Simulation summary

crystal  space group  system  theory  remark  result
Nb2Fe3Co  R-3m  -  hybrid DFT (HSE06)  doubtful  polycrystalline shear modulus in the Voigt-Reuss-Hill approximation 66.03 GPa; VRH Young's modulus 173.2 GPa; C11 194.9 GPa; C12 105.5 GPa; C13 130.4 GPa; C33 299.9 GPa
cubic K2SiH6  Fm-3m  -  DFT (LDA)  -  polycrystalline shear modulus in the Voigt-Reuss-Hill approximation 14.74 GPa; VRH Young's modulus 37.24 GPa; C11 43.41 GPa; C12 17.57 GPa; C44 16.10 GPa
LaHBr2  R3m  -  PET-MAD-S 1.6+D3(BJ) (machine-learned potential)  -  polycrystalline shear modulus in the Voigt-Reuss-Hill approximation 14.21 GPa; VRH Young's modulus 35.61 GPa; C11 77.29 GPa; C12 18.57 GPa; C13 9.12 GPa; C33 24.08 GPa
Zr2WTa3  R-3m  -  EAM (force field)  doubtful: it relaxed to a cell whose proportions differ from the given one's by over 8%  polycrystalline shear modulus in the Voigt-Reuss-Hill approximation 58.00 GPa; VRH Young's modulus 154.9 GPa; C11 265.5 GPa; C12 134.1 GPa; C13 106.2 GPa; C33 207.9 GPa
CrAl3Ga  R-3m  -  DFT-PBEsol  -  polycrystalline shear modulus in the Voigt-Reuss-Hill approximation 70.62 GPa; VRH Young's modulus 169.9 GPa; maximum phonon frequency at Γ (simulation cell) 429.1 cm-1; Poisson's ratio (Voigt–Reuss–Hill average) 0.203; longitudinal sound velocity vl (polycrystalline) 7.075 km s⁻¹; polycrystalline shear wave velocity 4.318 km s⁻¹
MoAg3  Pmmm  -  EAM (force field)  doubtful: it relaxed to a cell whose proportions differ from the given one's by over 8%  polycrystalline shear modulus in the Voigt-Reuss-Hill approximation 32.02 GPa; VRH Young's modulus 87.55 GPa; Poisson's ratio (Voigt–Reuss–Hill average) 0.367; longitudinal sound velocity vl (polycrystalline) 3.890 km s⁻¹; polycrystalline shear wave velocity 1.782 km s⁻¹; Debye temperature derived from elastic moduli 231.3 K
Mg2InN  P63/mmc  -  PET-MAD-S 1.6 (machine-learned potential)  -  polycrystalline shear modulus in the Voigt-Reuss-Hill approximation 40.05 GPa; VRH Young's modulus 100.2 GPa; C11 170.5 GPa; C12 47.63 GPa; C13 14.53 GPa; C33 123.3 GPa
BaGaAs  P3m1  -  DFT (LDA)  -  polycrystalline shear modulus in the Voigt-Reuss-Hill approximation 24.85 GPa; VRH Young's modulus 63.41 GPa; C11 81.93 GPa; C12 26.43 GPa; C13 37.19 GPa; C33 60.67 GPa
MgYScNi2  I-4m2  -  SevenNet-0 (machine-learned potential)  -  polycrystalline shear modulus in the Voigt-Reuss-Hill approximation 15.89 GPa; VRH Young's modulus 44.80 GPa; C11 88.83 GPa; C12 76.96 GPa; C13 71.49 GPa; C33 136.2 GPa
Hf2Ta2C3N  Pmmm  -  PET-OMAD-S (machine-learned potential)  -  polycrystalline shear modulus in the Voigt-Reuss-Hill approximation 164.9 GPa; VRH Young's modulus 410.1 GPa; Poisson's ratio (Voigt–Reuss–Hill average) 0.243; longitudinal sound velocity vl (polycrystalline) 5.891 km s⁻¹; polycrystalline shear wave velocity 3.433 km s⁻¹; Debye temperature derived from elastic moduli 503.7 K
Fe6ZnSi  P4/mmm  -  PET-OMat-S (machine-learned potential)  -  polycrystalline shear modulus in the Voigt-Reuss-Hill approximation 50.75 GPa; VRH Young's modulus 135.3 GPa; C11 268.3 GPa; C12 7.63 GPa; C13 129.2 GPa; C33 146.9 GPa
KZn4Sb3  P4/mmm  -  MACE-MPA-0 (machine-learned potential)  -  polycrystalline shear modulus in the Voigt-Reuss-Hill approximation 4.59 GPa; VRH Young's modulus 12.99 GPa; C11 41.53 GPa; C12 12.34 GPa; C13 21.79 GPa; C33 34.12 GPa
Au2SnSb  R-3m  -  PET-OMat-S (machine-learned potential)  doubtful: it relaxed to a cell whose proportions differ from the given one's by over 8%  polycrystalline shear modulus in the Voigt-Reuss-Hill approximation 15.86 GPa; VRH Young's modulus 44.22 GPa; C11 85.44 GPa; C12 51.59 GPa; C13 67.52 GPa; C33 93.75 GPa
ordered Si0.25Sn0.75O2  C2/m  -  PET-OMAD-S (machine-learned potential)  -  polycrystalline shear modulus in the Voigt-Reuss-Hill approximation 104.3 GPa; VRH Young's modulus 267.1 GPa; Poisson's ratio (Voigt–Reuss–Hill average) 0.280; longitudinal sound velocity vl (polycrystalline) 7.266 km s⁻¹; polycrystalline shear wave velocity 4.018 km s⁻¹; Debye temperature derived from elastic moduli 599.9 K
BaSr2Ga3  P-1  -  PET-OMAD-S (machine-learned potential)  -  polycrystalline shear modulus in the Voigt-Reuss-Hill approximation 24.56 GPa; VRH Young's modulus 56.27 GPa; maximum phonon frequency at Γ (simulation cell) 227.4 cm-1; formation energy referenced to the R-3m phases of BaGa and SrGa -0.662 meV atom⁻¹; Poisson's ratio (Voigt–Reuss–Hill average) 0.146; longitudinal sound velocity vl (polycrystalline) 3.784 km s⁻¹
Ti3Cu2  I4/mmm  -  PET-OMAD-S (machine-learned potential)  -  polycrystalline shear modulus in the Voigt-Reuss-Hill approximation 50.43 GPa; VRH Young's modulus 133.0 GPa; C11 157.1 GPa; C12 120.6 GPa; C13 93.94 GPa; C33 168.6 GPa
B7N6Sb  R3m  -  PET-OMat-S (machine-learned potential)  doubtful: the cell is unstable against strain in DFT  polycrystalline shear modulus in the Voigt-Reuss-Hill approximation 161.7 GPa; VRH Young's modulus 399.3 GPa; C11 662.9 GPa; C12 141.8 GPa; C13 33.41 GPa; C33 544.7 GPa
LaLu3Co4Si4  I4mm  -  PET-OMat-S (machine-learned potential)  -  polycrystalline shear modulus in the Voigt-Reuss-Hill approximation 51.14 GPa; VRH Young's modulus 127.5 GPa; maximum phonon frequency at Γ (simulation cell) 365.7 cm-1; formation energy referenced to the P4/nmm phases of LaCoSi and LuCoSi 26.37 meV atom⁻¹; Poisson's ratio (Voigt–Reuss–Hill average) 0.246; longitudinal sound velocity vl (polycrystalline) 4.335 km s⁻¹
In4S4TeSe  C2/m  -  PET-MAD-S 1.6 (machine-learned potential)  -  polycrystalline shear modulus in the Voigt-Reuss-Hill approximation 25.77 GPa; VRH Young's modulus 65.52 GPa; Poisson's ratio (Voigt–Reuss–Hill average) 0.271; longitudinal sound velocity vl (polycrystalline) 4.018 km s⁻¹; polycrystalline shear wave velocity 2.251 km s⁻¹; Debye temperature derived from elastic moduli 252.0 K
Ti3Ta2NbW3Al3  Cmm2  -  PET-OMAD-S (machine-learned potential)  -  polycrystalline shear modulus in the Voigt-Reuss-Hill approximation 72.97 GPa; VRH Young's modulus 190.3 GPa; maximum phonon frequency at Γ (simulation cell) 325.4 cm-1; formation energy referenced to the P4mm phases of TiNbWAl and TiTaWAl 0.174 meV atom⁻¹; Poisson's ratio (Voigt–Reuss–Hill average) 0.304; longitudinal sound velocity vl (polycrystalline) 4.957 km s⁻¹
ordered Mg2Sn0.5Si0.5O4  I-4  -  DFT-PBEsol  -  polycrystalline shear modulus in the Voigt-Reuss-Hill approximation 30.57 GPa; VRH Young's modulus 83.47 GPa; C11 121.2 GPa; C12 97.05 GPa; C13 87.46 GPa
Be2Zn2STe3  Pmm2  -  PET-MAD-S 1.6 (machine-learned potential)  -  polycrystalline shear modulus in the Voigt-Reuss-Hill approximation 34.32 GPa; VRH Young's modulus 85.78 GPa; Poisson's ratio (Voigt–Reuss–Hill average) 0.250; longitudinal sound velocity vl (polycrystalline) 4.515 km s⁻¹; polycrystalline shear wave velocity 2.608 km s⁻¹; Debye temperature derived from elastic moduli 302.3 K
Sc4FeRu3In4  Imm2  -  PET-OMat-S (machine-learned potential)  -  polycrystalline shear modulus in the Voigt-Reuss-Hill approximation 49.30 GPa; VRH Young's modulus 127.2 GPa; maximum phonon frequency at Γ (simulation cell) 267.4 cm-1; formation energy referenced to the I4mm phases of ScRuIn and ScFeIn 8.996 meV atom⁻¹; Poisson's ratio (Voigt–Reuss–Hill average) 0.290; longitudinal sound velocity vl (polycrystalline) 4.697 km s⁻¹
CaZn2SO6  R-3  -  MACE-MPA-0+D3(BJ) (machine-learned potential)  -  polycrystalline shear modulus in the Voigt-Reuss-Hill approximation 51.80 GPa; VRH Young's modulus 133.8 GPa; Poisson's ratio (Voigt–Reuss–Hill average) 0.291; longitudinal sound velocity vl (polycrystalline) 6.306 km s⁻¹; polycrystalline shear wave velocity 3.421 km s⁻¹; Debye temperature derived from elastic moduli 507.7 K
LaVO4  I41/a  started as C2/c  DFT-PBEsol  -  polycrystalline shear modulus in the Voigt-Reuss-Hill approximation 47.25 GPa; VRH Young's modulus 127.1 GPa; relative total energy (I41/amd phase taken as zero) 25.45 meV atom⁻¹; Poisson's ratio (Voigt–Reuss–Hill average) 0.344; longitudinal sound velocity vl (polycrystalline) 6.114 km s⁻¹
Sr2Nb2O7  C2/m  -  MACE-MPA-0 (machine-learned potential)  -  polycrystalline shear modulus in the Voigt-Reuss-Hill approximation 19.73 GPa; VRH Young's modulus 53.88 GPa; Poisson's ratio (Voigt–Reuss–Hill average) 0.366; longitudinal sound velocity vl (polycrystalline) 4.924 km s⁻¹; polycrystalline shear wave velocity 2.265 km s⁻¹; Debye temperature derived from elastic moduli 286.9 K
Nb3VSi2C2  P3m1  -  SevenNet-0 (machine-learned potential)  -  polycrystalline shear modulus in the Voigt-Reuss-Hill approximation 56.68 GPa; VRH Young's modulus 154.6 GPa; C11 252.1 GPa; C12 152.9 GPa; C13 165.9 GPa; C33 223.3 GPa
Ga4P2AsSb  Pmm2  -  DFT-PBEsol  -  polycrystalline shear modulus in the Voigt-Reuss-Hill approximation 43.38 GPa; VRH Young's modulus 108.0 GPa; Poisson's ratio (Voigt–Reuss–Hill average) 0.245; Vickers hardness (empirical model) 6.551 GPa; longitudinal sound velocity vl (polycrystalline) 5.107 km s⁻¹; polycrystalline shear wave velocity 2.967 km s⁻¹
MgGeN2  R-3m  -  PET-OMAD-S (machine-learned potential)  -  polycrystalline shear modulus in the Voigt-Reuss-Hill approximation 152.6 GPa; VRH Young's modulus 362.1 GPa; maximum phonon frequency at Γ (simulation cell) 675.7 cm-1; Poisson's ratio (Voigt–Reuss–Hill average) 0.186; longitudinal sound velocity vl (polycrystalline) 8.497 km s⁻¹; polycrystalline shear wave velocity 5.275 km s⁻¹
Na2ThBrCl5  Cm  -  HSE06+D3(BJ)  -  polycrystalline shear modulus in the Voigt-Reuss-Hill approximation 7.20 GPa; VRH Young's modulus 18.51 GPa; maximum phonon frequency at Γ (simulation cell) 290.3 cm-1; formation energy referenced to the P-31m phases of Na2ThBr6 and Na2ThCl6 1.654 meV atom⁻¹; Poisson's ratio (Voigt–Reuss–Hill average) 0.285
V3Co6Zn2Ga  Immm  -  PET-OMat-S (machine-learned potential)  -  polycrystalline shear modulus in the Voigt-Reuss-Hill approximation 68.70 GPa; VRH Young's modulus 184.3 GPa; maximum phonon frequency at Γ (simulation cell) 272.1 cm-1; formation energy referenced to the Fm-3m phases of VCo2Ga and VCo2Zn 3.799 meV atom⁻¹; Poisson's ratio (Voigt–Reuss–Hill average) 0.341; longitudinal sound velocity vl (polycrystalline) 5.858 km s⁻¹
Ca3MgCu2  P4/mmm  -  PET-OMat-S (machine-learned potential)  -  polycrystalline shear modulus in the Voigt-Reuss-Hill approximation 15.52 GPa; VRH Young's modulus 39.83 GPa; C11 50.36 GPa; C12 21.21 GPa; C13 23.34 GPa; C33 40.30 GPa